* gaseous Cr(PF3)3⁻, sextet, anion of: tris(trifluorophosphine)chromium: ωB97X-D3(BJ) (remark: a ground state's spin is unsure) shortest centre–ligand Cr–P bond distance 2.196 Å, longest Cr–P distance from the central atom to a ligand 2.228 Å, smallest P–Cr–P valence angle 98 °, ∠(P–Cr–P)_max 161 °